DFT results

crystal  theory  remark  result
a single Ti adatom on Ag(111)  r2SCAN+rVV10  -  closest Ag separation at the energetically most favourable adsorption site 2.73 Å; h_ad at the global-minimum site (zero at the clean surface's outermost atom) 2.07 Å; Bader charge at the lowest-energy site 0.83 e; Hirshfeld spin moment (absolute value) of the adsorbed atom at its global-minimum adsorption site 2.45 μ_B; energy in the hcp hollow less that in the fcc hollow -0.005 eV
single Ru adatom on 1 ML pseudomorphic Ag/Pt(111)  GGA-PBEsol  the added element's arrangement is assumed  closest Ag separation at the energetically most favourable adsorption site 2.61 Å; h_ad at the global-minimum site (zero at the clean surface's outermost atom) 1.98 Å; Bader charge at the lowest-energy site 0.18 e; Hirshfeld spin moment (absolute value) of the adsorbed atom at its global-minimum adsorption site 2.61 μ_B; energy in the hcp hollow less that in the fcc hollow 0.045 eV
single Cu adatom on 1 ML pseudomorphic Ag/Mo(110)  r2SCAN+rVV10  the clean slab's structure differs between functionals; the added element's arrangement is assumed  d_TS(ad–Ag), shortest, lowest-barrier hop 2.46 Å; adatom height at the transition state of the easiest hop, relative to the clean surface's outermost atom 1.92 Å; Bader charge at the saddle point for the most favorable hop 0.04 e; adatom local spin magnetic moment, magnitude, by Hirshfeld analysis at the saddle of the minimum-barrier hop 0.00 μ_B